First-principles data

| compound | space group | case | method | result |
|---|---|---|---|---|
| IO₃ | P1̄ | two-dimensional structure, 1 monolayer | PBE+D3(BJ) | mean distance to the nearest neighbour 1.870 Å; height between the outermost atoms 2.528 Å; lattice constant a 8.886 Å; lattice constant b 10.38 Å |
| (112̄0)-oriented delta1-molybdenum mononitride surface | - | t_film = 8.5 Å | DFT (PBEsol) | mean distance to the nearest neighbour 2.105 Å; distance between the film's outermost nuclei 6.994 Å; shortest distance between two atoms 2.064 Å |
| (101̄0)-oriented Br₃CsZr surface | P6₃/mmc | t_film = 20.7 Å | DFT (PBEsol) | mean distance to the nearest neighbour 2.929 Å; distance between the film's outermost nuclei 18.58 Å; shortest distance between two atoms 2.753 Å |
| (0001)-oriented N₂Zr₃ surface | R3̄c | t_film = 5.2 Å | DFT (PBE) | mean distance to the nearest neighbour 2.110 Å; distance between the film's outermost nuclei 4.314 Å; shortest distance between two atoms 2.068 Å |
| IrPtO4 | P-421m | (100) surface, 4.6 Å film | DFT (PBE) | mean distance to the nearest neighbour 1.954 Å; distance between the film's outermost nuclei 4.239 Å; shortest distance between two atoms 1.923 Å |
| (110)-oriented fluorite-type strontium chloride surface | - | t_film = 17.1 Å | DFT (r2SCAN) | mean distance to the nearest neighbour 2.974 Å; distance between the film's outermost nuclei 14.97 Å; shortest distance between two atoms 2.877 Å |
| HfC (hafnium monocarbide) | - | slab cut parallel to the (110) plane, ~14 Å thick, outermost Hf replaced by Nb | DFT-LDA | mean distance to the nearest neighbour 2.229 Å; height between the outermost atoms 12.84 Å; distance from a replaced site to the nearest atom of the rest of the film 2.103 Å |
| (112̄0)-oriented CdSeTe₂Zn₂ surface | P3m1 | t_film = 6.4 Å | DFT (PBEsol) | mean distance to the nearest neighbour 2.529 Å; distance between the film's outermost nuclei 5.034 Å; shortest distance between two atoms 2.384 Å |